Computed values

Calculations on an As_C center in Ge7C in #215 (1 out of 4) with BLYP yield a mean density of states in a window of roughly ±0.4 eV centred on EF of 0.121 states/eV per atom.
With r2SCAN, we obtain for TaNbMo2Al12 in #47 a mean density of states in a window of roughly ±0.4 eV centred on EF of 0.373 states/eV per atom.